Simulation summary

Ru(0001), with a quarter layer of O in hcp hollows (2×2), reacted MoO2Cl2 (split into ClMoO2 (on O and Ru) and Cl (on Ru)), coverage 0.99 per nm² | r2SCAN on r2SCAN+rVV10 geometries (remark: other products may be lower) | WF after adsorption: 5.52 eV
bare Ir(111) slab, reacted GeH4 (split into GeH (on Ir) and 3 × H (on Ir)), surface coverage 0.98 nm⁻² | r2SCAN on r2SCAN+rVV10 geometries (remark: other products may be lower) | WF after adsorption: 4.92 eV
bare Mo(110) slab, adsorbed product of the step WF4* → WF3* + F* (earlier: WF6 dissociates at its bond to F, then the fragment gives F to the face), surface coverage 0.89 nm⁻² | r2SCAN on r2SCAN+rVV10 geometries (remark: the product may have lower forms) | WF after adsorption: 5.48 eV
bare Rh(111), intact adsorbed SiMe2(NMe2)2, coverage 1.01 per nm² | r2SCAN on r2SCAN+rVV10 geometries | WF after adsorption: 3.12 eV
clean (010)-oriented NiSi surface (Pnma convention, b shorter than a and c), intact adsorbed SiCl4, surface coverage 0.89 nm⁻² | r2SCAN on r2SCAN+rVV10 geometries (remark: the thin slab distorts; the surface is metastable, as it has a lower form; at best metastable, as a reacted form is lower) | WF after adsorption: 4.98 eV